First-principles data

cubic In₂Cu (Fm3̄m) was studied in DFT-r2SCAN, where its plasma frequency equals 8.5 eV, its vF,rms equals 1.35 ×10⁶ m/s, its N(EF) for both spins equals 0.32 per eV per atom, its electron-phonon coupling strength equals 0.32, its transport electron-phonon coupling constant equals 0.30 and its phonon energy ħω where cumulative λtr(ω) reaches λtr/2 equals 12 meV.
Dy4Sb3 (I-43d) was studied in DFT-r2SCAN, where its plasma frequency equals 2.4 eV, its vF,rms equals 0.25 ×10⁶ m/s, its Allen–Dynes logarithmically averaged phonon energy equals 9.7 meV, its coupling-weighted RMS phonon energy equals 11 meV, its electron-phonon coupling constant λ times mean square phonon energy equals 72 meV² and its energy below which phonons contribute 50% of the EPC constant λ equals 9.7 meV.
Within DFT-r2SCAN, Zr3AlN (Cmcm) is found to have a plasma frequency of 3.7 eV, a vF,rms of 0.42 ×10⁶ m/s, a N(EF) for both spins of 0.53 per eV per atom, an electron-phonon coupling strength of 0.37, a transport electron-phonon coupling constant of 0.41 and a phonon energy ħω where cumulative λtr(ω) reaches λtr/2 of 21 meV.
tetragonal GaIr₂BaAs (I4mm) was studied in PBEsol+SOC, where its ħω_p,a equals 2.6 eV and its plasma energy along the c axis equals 3.7 eV.
Within DFT-r2SCAN, hexagonal Al₃RhSc₃Si₂ (P6̄2m) is found to have a ħω_p,a of 2.8 eV and a plasma energy along the c axis of 2.8 eV.
Within DFT-r2SCAN, hexagonal RuScGe (P6̄2m) is found to have a plasma frequency of 2.9 eV, a vF,rms of 0.41 ×10⁶ m/s, a N(EF) for both spins of 0.31 per eV per atom, an electron-phonon coupling strength of 0.36, a transport electron-phonon coupling constant of 0.59 and a phonon energy ħω where cumulative λtr(ω) reaches λtr/2 of 14 meV.
Within DFT-r2SCAN, orthorhombic RuB₂ is found to have a ħω_p,a of 3.2 eV, a ħω_p,b of 4.3 eV and a plasma energy along the c axis of 3.3 eV.
Within DFT-r2SCAN, tetragonal PdTeI (P4₂/mmc) is found to have a ħω_p,a of 1.1 eV and a plasma energy along the c axis of 6.7 eV.
cubic Laves phase Ir₂Y was studied in DFT-r2SCAN, where its plasma frequency equals 2.6 eV, its vF,rms equals 0.30 ×10⁶ m/s, its Allen–Dynes logarithmically averaged phonon energy equals 11 meV, its coupling-weighted RMS phonon energy equals 13 meV, its electron-phonon coupling constant λ times mean square phonon energy equals 59 meV² and its energy below which phonons contribute 50% of the EPC constant λ equals 11 meV.
Within DFT-PBEsol, orthorhombic Al₂Mn₃Ge (Cmmm) is found to have a plasma frequency per spin channel of 2.5 eV, a per-spin electronic density of states D(EF) of 0.34 per eV per atom, a λep in each spin channel of 0.55 and a transport EPC parameter in each spin channel of 0.54.
Within DFT-r2SCAN, orthorhombic TiZrN (Pmmn) is found to have a plasma frequency of 3.9 eV, a vF,rms of 0.38 ×10⁶ m/s, an Allen–Dynes logarithmically averaged phonon energy of 23 meV, a coupling-weighted RMS phonon energy of 32 meV, an electron-phonon coupling constant λ times mean square phonon energy of 600 meV² and an energy below which phonons contribute 50% of the EPC constant λ of 20 meV.
rhombohedral GaNb₂C (R3m) was studied in DFT-r2SCAN, where its plasma frequency equals 4.7 eV, its vF,rms equals 0.53 ×10⁶ m/s, its N(EF) for both spins equals 0.45 per eV per atom, its electron-phonon coupling strength equals 0.42, its transport electron-phonon coupling constant equals 0.45 and its phonon energy ħω where cumulative λtr(ω) reaches λtr/2 equals 24 meV.